compound, symmetry, case, theory, remark, result
hexagonal PPtSc, "P-6m2, hexagonal", -, mBEEF, -, average DOS within approximately ±0.2 eV of the Fermi level 0.375 states/eV per atom; mean Fermi speed 5.516 10⁵ m/s
monoclinic CdIrSr2, "Cm, monoclinic", -, DFT (PBEsol), -, average DOS within approximately ±0.2 eV of the Fermi level 0.704 states/eV per atom; mean Fermi speed 3.962 10⁵ m/s; modulus of rigidity (Hill average) 7.90 GPa; Young's modulus (Voigt–Reuss–Hill average) 21.40 GPa; Poisson's ratio (Voigt–Reuss–Hill average) 0.355; polycrystalline longitudinal elastic wave velocity vl 2.455 km/s
tetragonal Au4InLaZn, "I-4m2, tetragonal", using the SrAu4ZnIn cell parameters, HISS, -, average DOS within approximately ±0.2 eV of the Fermi level 0.349 states/eV per atom
tetragonal CdSe4Sn3, "P4/mmm, tetragonal", [100]–[001] shear strain: +4.5%, DFT-LDA, -, average DOS within approximately ±0.2 eV of the Fermi level 0.120 states/eV per atom
tetragonal Ge2NiRuSr, "I-4m2, tetragonal", biaxially strained by +3% in the (001) plane, rMS-RPBEl, -, average DOS within approximately ±0.2 eV of the Fermi level 0.497 states/eV per atom; energy relative to the unstrained structure 15.35 meV per atom; mean in-plane stress σ∥ (positive = tensile) 4.240 GPa
hexagonal Al3CuPt2Y3, "P-62m, hexagonal", -, DFT-LDA, -, average DOS within approximately ±0.2 eV of the Fermi level 0.623 states/eV per atom
rhombohedral Au3BiInSn, "R3, rhombohedral", [11-20]–[1-100] shear strain: +5.4%, r2SCAN+SOC, -, average DOS within approximately ±0.2 eV of the Fermi level 0.364 states/eV per atom
tetragonal Ir2NiPt, "I-4m2, tetragonal", "+1.5% biaxial strain in (001), no Poisson relaxation", AM05, -, average DOS within approximately ±0.2 eV of the Fermi level 1.214 states/eV per atom; mean Fermi speed 3.285 10⁵ m/s; energy relative to the unstrained structure 12.96 meV per atom; mean in-plane stress σ∥ (positive = tensile) 10.19 GPa
tetragonal CuGa4Ir, "I422, tetragonal", -, rSCAN, -, average DOS within approximately ±0.2 eV of the Fermi level 0.414 states/eV per atom
FeNi2Se4, C2/m, -, r2SCAN+SOC, doubtful, average DOS within approximately ±0.2 eV of the Fermi level 0.455 states/eV per atom; largest atomic spin magnetic moment 3.275 Bohr magnetons; maximum magnitude of the site-projected orbital moment 0.068 Bohr magnetons
monoclinic Cl2K3N4Na, "Cm, monoclinic", -, BEEF-vdW, -, average DOS within approximately ±0.2 eV of the Fermi level 0.570 states/eV per atom
monoclinic NbSe4W, "P2/m, monoclinic", using the NbWS4 cell parameters, BEEF-vdW, -, average DOS within approximately ±0.2 eV of the Fermi level 0.514 states/eV per atom